Formula; Symmetry; Functional; E − E(Fmmm ordering) [meV/atom]
TlGaSeTe; P42/mcm; DFT-LDA; 0.755